Formula	Space group	Theory	Result
BiVO$_{3}$F	P2$_{1}$/c	r2SCAN+U	electrons per atom (filled shells, Bi 6s) 1.7; band centre from the valence band top (filled shells, Bi 6s) -8.85 eV; electrons per atom (filled shells, Bi 6p) 1.2; band centre from the valence band top (filled shells, Bi 6p) -4.60 eV; electrons per atom (filled shells, V 3d) 3.0; band centre from the valence band top (filled shells, V 3d) -3.42 eV
apatite-type Cd$_{5}$(PO$_{4}$)$_{3}$Cl	-	r2SCAN meta-GGA	electrons per atom (filled shells, Cd 4d) 10; band centre from the valence band top (filled shells, Cd 4d) -6.48 eV; electrons per atom (filled shells, P 3p) 1.0; band centre from the valence band top (filled shells, P 3p) -5.16 eV; electrons per atom (filled shells, O 2p) 5.1; band centre from the valence band top (filled shells, O 2p) -3.04 eV
CdCoIO$_{6}$	P312	r2SCAN meta-GGA	electrons per atom (filled shells, O 2p) 4.9; band centre from the valence band top (filled shells, O 2p) -3.65 eV
HgZnSe2	R3m	r2SCAN+rVV10	electrons per atom (filled shells, Hg 5d) 10; band centre from the valence band top (filled shells, Hg 5d) -6.72 eV; electrons per atom (filled shells, Zn 3d) 10; band centre from the valence band top (filled shells, Zn 3d) -6.91 eV; electrons per atom (filled shells, Se 4p) 5.1; band centre from the valence band top (filled shells, Se 4p) -2.80 eV
Sn$_{3}$BrCl$_{5}$	C2/m	r2SCAN+rVV10	electrons per atom (filled shells, Sn 5s) 1.9; band centre from the valence band top (filled shells, Sn 5s) -4.99 eV; electrons per atom (filled shells, Sn 5p) 1.3; electrons per atom (filled shells, Br 4p) 5.4; band centre from the valence band top (filled shells, Br 4p) -2.49 eV; electrons per atom (filled shells, Cl 3p) 5.4
C$_{20}$H$_{20}$Cl$_{2}$N$_{2}$O$_{4}$	P$\bar{1}$	r2SCAN+rVV10	electrons per atom (filled shells, N 2p) 3.2; band centre from the valence band top (filled shells, N 2p) -7.05 eV; electrons per atom (filled shells, Cl 3p) 5.1; band centre from the valence band top (filled shells, Cl 3p) -3.77 eV
C18H14N4O3	P-1	r2SCAN+rVV10	electrons per atom (filled shells, C 2p) 2.6; band centre from the valence band top (filled shells, C 2p) -5.09 eV; electrons per atom (filled shells, H 1s) 0.6; band centre from the valence band top (filled shells, H 1s) -6.32 eV; electrons per atom (filled shells, O 2p) 4.5; band centre from the valence band top (filled shells, O 2p) -4.16 eV
Ni$_{5}$Pt$_{6}$Sn intermetallic	Immm	r2SCAN meta-GGA	electrons per atom (filled shells, Ni 3d) 8.7; band centre from the Fermi level (filled shells, Ni 3d) -1.99 eV; electrons per atom (filled shells, Pt 5d) 9.0; band centre from the Fermi level (filled shells, Pt 5d) -3.70 eV; electrons per atom (filled shells, Sn 5s) 1.4; band centre from the Fermi level (filled shells, Sn 5s) -8.82 eV
C35H24N2O14Rh2	P-1	r2SCAN+rVV10	electrons per atom (filled shells, C 2p) 2.5; band centre from the valence band top (filled shells, C 2p) -5.93 eV; electrons per atom (filled shells, O 2p) 4.5; band centre from the valence band top (filled shells, O 2p) -6.05 eV
actinium indium selenide (AcInSe$_{3}$)	C2/m	r2SCAN+rVV10	electrons per atom (filled shells, In 5s) 1.0; band centre from the valence band top (filled shells, In 5s) -5.98 eV; electrons per atom (filled shells, In 5p) 1.6; electrons per atom (filled shells, Ac 6d) 1.7; electrons per atom (filled shells, Ac 5f) 0.4; band centre from the valence band top (filled shells, Ac 5f) -2.67 eV
CoBi2	C2/m	r2SCAN+rVV10	electrons per atom (filled shells, Co 3d) 7.9; band centre from the Fermi level (filled shells, Co 3d) -2.19 eV; electrons per atom (filled shells, Bi 6s) 1.9; band centre from the Fermi level (filled shells, Bi 6s) -10.93 eV; electrons per atom (filled shells, Bi 6p) 3.2; band centre from the Fermi level (filled shells, Bi 6p) -3.09 eV
rubidium potassium rhodium fluoride (Rb$_{2}$KRhF$_{6}$)	Fm$\bar{3}$m	r2SCAN meta-GGA	electrons per atom (filled shells, F 2p) 5.7; band centre from the valence band top (filled shells, F 2p) -4.06 eV
barium strontium molybdenum nitride (Ba$_{7}$Sr$_{5}$Mo$_{4}$N$_{16}$)	P2$_{1}$	r2SCAN meta-GGA	electrons per atom (filled shells, Ba 5p) 5.9; band centre from the valence band top (filled shells, Ba 5p) -11.90 eV; electrons per atom (filled shells, Mo 4d) 4.2; band centre from the valence band top (filled shells, Mo 4d) -2.93 eV; electrons per atom (filled shells, N 2p) 4.4; band centre from the valence band top (filled shells, N 2p) -1.44 eV
MgMnTi(PO4)3	Cc	r2SCAN+U	electrons per atom (filled shells, Mn 3d) 4.8; band centre from the valence band top (filled shells, Mn 3d) -3.85 eV; electrons per atom (filled shells, Ti 3d) 1.9; band centre from the valence band top (filled shells, Ti 3d) -5.08 eV; electrons per atom (filled shells, P 3p) 1.0; band centre from the valence band top (filled shells, P 3p) -6.30 eV
BaAu$_{4}$In$_{4}$ intermetallic	P4$_{2}$/nmc	r2SCAN meta-GGA	electrons per atom (filled shells, Ba 5p) 6.0; band centre from the Fermi level (filled shells, Ba 5p) -14.24 eV; electrons per atom (filled shells, Au 5d) 9.6; band centre from the Fermi level (filled shells, Au 5d) -4.85 eV; electrons per atom (filled shells, In 5s) 1.3; band centre from the Fermi level (filled shells, In 5s) -5.53 eV
C$_{13}$H$_{18}$N$_{2}$O$_{5}$	P$\bar{1}$	r2SCAN+rVV10	electrons per atom (filled shells, N 2p) 3.9; band centre from the valence band top (filled shells, N 2p) -4.83 eV
WNi9Ga2	P4/mmm	r2SCAN meta-GGA	electrons per atom (filled shells, Ga 4p) 2.5; band centre from the Fermi level (filled shells, Ga 4p) -4.39 eV
Co4As3P	Pm	r2SCAN meta-GGA	electrons per atom (filled shells, Co 3d) 8.0; band centre from the Fermi level (filled shells, Co 3d) -2.30 eV; electrons per atom (filled shells, As 4s) 1.7; band centre from the Fermi level (filled shells, As 4s) -12.25 eV; electrons per atom (filled shells, As 4p) 3.5; band centre from the Fermi level (filled shells, As 4p) -4.92 eV
CaLa2VO6	P21/c	r2SCAN+U	electrons per atom (filled shells, O 2p) 4.9; band centre from the valence band top (filled shells, O 2p) -3.22 eV
VFePd$_{4}$ intermetallic	P4/mmm	r2SCAN meta-GGA	electrons per atom (filled shells, V 3d) 3.7; band centre from the Fermi level (filled shells, V 3d) -1.83 eV; electrons per atom (filled shells, Fe 3d) 6.4; band centre from the Fermi level (filled shells, Fe 3d) -3.49 eV; electrons per atom (filled shells, Pd 4d) 9.3; band centre from the Fermi level (filled shells, Pd 4d) -3.15 eV
Mg$_{2}$GaAl$_{3}$ intermetallic	R$\bar{3}$m	r2SCAN meta-GGA	electrons per atom (filled shells, Ga 4s) 1.2; band centre from the Fermi level (filled shells, Ga 4s) -6.32 eV; electrons per atom (filled shells, Ga 4p) 2.6; band centre from the Fermi level (filled shells, Ga 4p) -3.86 eV; electrons per atom (filled shells, Al 3p) 2.5; band centre from the Fermi level (filled shells, Al 3p) -3.91 eV
strontium aluminum nitride (Sr$_{3}$AlN$_{3}$)	P2$_{1}$/c	r2SCAN meta-GGA	electrons per atom (filled shells, Al 3p) 1.0; band centre from the valence band top (filled shells, Al 3p) -2.33 eV; electrons per atom (filled shells, N 2p) 4.7; band centre from the valence band top (filled shells, N 2p) -1.29 eV
manganese fluoride (MnF$_{4}$)	P2$_{1}$/c	r2SCAN+U+rVV10	electrons per atom (filled shells, Mn 3d) 4.6; band centre from the valence band top (filled shells, Mn 3d) -3.57 eV; electrons per atom (filled shells, F 2p) 5.5; band centre from the valence band top (filled shells, F 2p) -2.42 eV
La$_{2}$Ag$_{4}$InGa$_{3}$ intermetallic	P$\bar{4}$m2	r2SCAN meta-GGA	electrons per atom (filled shells, Ga 4p) 2.4; band centre from the Fermi level (filled shells, Ga 4p) -2.26 eV